crystal  method  V_gate [V]  capacitance equivalent thickness [nm]
CH3|Ge4|H with 4.5×10¹² holes per cm²  VASP (PBE, rigid bands)  0.697  1.84